Simulation summary

Formula, Space group, System, Functional, Remark, Formation energy [eV]
Sr₃CaSn₄O₁₂, Pm, "V_O (q = 0) (site 3 of 8), 40-atom cell, from the pure elements", DFT (PBEsol), -, 4.21
HfTaNb, P3m1, "neutral Hf-on-Nb antisite, 27-atom cell, from the pure elements", MACE-MPA-0 (machine-learned potential), -, 0.24
Mo₄SSe₃Te₄, P1, "Se_Mo (q = 0) (next to 2 S, 2 Se and 2 Te), 24-atom cell, from the pure elements", PET-MAD-S 1.6 (machine-learned potential), doubtful: it includes the strain energy of another functional's geometry, 4.52
hexagonal KLiSO₄, -, "V_Li (q = 0), 42-atom cell, from the pure elements", DFT-LDA, doubtful: it includes the strain energy of another functional's geometry, 5.65
La2Ir4Sn3Ge, P-4m2, "neutral H interstitial, 30-atom cell, from the pure elements", r2SCAN meta-GGA, -, -0.10
ZrTa₂Ir₉, P4/mmm, "V_Ir (q = 0) (site 2 of 4), 24-atom cell, from the pure elements", HSE06 hybrid DFT, doubtful: it includes the strain energy of another functional's geometry, 4.13
CaLaPd₅As₂, P4/mmm, "Pdᵢ (q = 0), 36-atom cell, from the pure elements", OFR2, doubtful: it includes the strain energy of another functional's geometry, 1.20
Ca₂Pt₃PdGe₄, P-4m2, "V_Ca (q = 0), 30-atom cell, from the pure elements", r2SCAN meta-GGA, doubtful, 3.63
Pd6Ga8Al, R-3, "neutral Pd vacancy, 30-atom cell, from the pure elements", r2SCAN+SOC, doubtful: it includes the strain energy of another functional's geometry, 1.85
AuCuIn₂Sn₄, P3m1, "V_Sn (q = 0) (next to 3 Au and 3 Cu), 32-atom cell, from the pure elements", HSE06 hybrid DFT, doubtful: it includes the strain energy of another functional's geometry, 1.11
Si₈CGe₇, Pmm2, "V_Ge (q = 0) (site 3 of 5), 32-atom cell, from the pure elements", DFT-LDA, doubtful: it includes the strain energy of another functional's geometry, 2.69
Sc₈Ta, I4/mmm, "Hᵢ (q = 0), 27-atom cell, Ta-rich", DFT (PBEsol), -, -0.91
Zn₄HfSnO₈, P2/m, "V_O (q = 0) (next to 2 Hf and 2 Zn), 28-atom cell, from the pure elements", r2SCAN meta-GGA, -, 5.59
In5GaP6, Cm, "neutral P vacancy (site 4 of 6), 36-atom cell, from the pure elements", r2SCAN+D3(BJ), -, 3.15
Hg₇Se₃Te₄, Cm, "V_Hg (q = 0) (site 4 of 7), 42-atom cell, from the pure elements", HSE06 hybrid DFT, doubtful: it includes the strain energy of another functional's geometry, 2.26
Hf₆TiN₇, R-3, "Ti_Hf (q = 0), 28-atom cell, from the pure elements", DFT-LDA, doubtful: it includes the strain energy of another functional's geometry, 0.34
Ti₄RhPd, P4/mmm, "V_Rh (q = 0), 54-atom cell, from the pure elements", LAK, doubtful: it includes the strain energy of another functional's geometry, 2.65
YSc₃Al₄N₈, Cm, "V_Sc (q = 0) (site 2 of 3), 64-atom cell, from the pure elements", PET-MAD-S 1.6 (machine-learned potential), -, 8.35
CaNi₂In₂, I4/mmm, "Ca_Ni (q = 0), 25-atom cell, from the pure elements", DFT (PBEsol), "doubtful: the cell, or its vacuum, may be too small for this result", 1.03
Nb₄GaC₂P, P-6m2, "Nbᵢ (q = 0), 32-atom cell, from the pure elements", r2SCAN meta-GGA, -, 1.50
Ti5Ru4Al, P4/mmm, "neutral Al vacancy, 40-atom cell, from the pure elements", SG4, doubtful: it includes the strain energy of another functional's geometry, 2.03
Sc₄IrPd₃, P4/mmm, "Pd_Sc (q = 0) (next to 8 Pd and 6 Sc), 32-atom cell, from the pure elements", HSE06 hybrid DFT, doubtful: it includes the strain energy of another functional's geometry, 0.43
W₃Si₅C₈, Pm, "V_C (q = 0) (site 6 of 8), 64-atom cell, from the pure elements", optPBE-vdW, doubtful: it includes the strain energy of another functional's geometry, 2.58
ScSi₂NbO₈, I-4, "Fᵢ (q = 0), 48-atom cell, from the pure elements", r2SCAN meta-GGA, -, 1.95